Crystal  Space group  Theory  K$_{R}$ (300 K, MLIP) [GPa]
tetragonal Al$_{3}$Re$_{4}$  I4/mmm, tetragonal  a learned potential, Reuss's bound at 300 K, on a structure that the potential relaxed and DFT didn't  231.4
monoclinic GaCu$_{3}$Y$_{2}$O$_{6}$  C2/m, monoclinic  a learned potential, Reuss's bound at 300 K, on a structure that the potential relaxed and DFT didn't  131.3
tetragonal NiMgLi$_{3}$O$_{2}$F$_{3}$  I4mm, tetragonal  a learned potential, Reuss's bound at 300 K, on a structure that the potential relaxed and DFT didn't  105.0
Mg3HfNi8Ga4  Pm-3m  a learned potential, Reuss's bound at 300 K, on a structure that the potential relaxed and DFT didn't  127.3
hexagonal Co$_{6}$Ti$_{7}$B$_{8}$  P6/m, hexagonal  a learned potential, Reuss's bound at 300 K, on a structure that the potential relaxed and DFT didn't  223.4
cubic Au$_{3}$La$_{3}$As$_{4}$  I$\bar{4}$3d, cubic  a learned potential, Reuss's bound at 300 K, on a structure that the potential relaxed and DFT didn't  91.5
orthorhombic WY$_{2}$N$_{4}$  Pnma, orthorhombic  a learned potential, Reuss's bound at 300 K, on a structure that the potential relaxed and DFT didn't  130.4
orthorhombic CoWHf  Imma, orthorhombic  a learned potential, Reuss's bound at 300 K, on a structure that the potential relaxed and DFT didn't  194.4